Computed values

When InTiO3 (C2/m) is calculated with r2SCAN+U, the density is 5.27 g/cm³ and the energy above competing phases is 5 meV/atom.